First-principles data

When Mg2SiGeO6 (C2/m) is calculated with rSCAN (remark: doubtful: it includes the strain energy of another functional's geometry), the E_f is -2.58 eV/atom.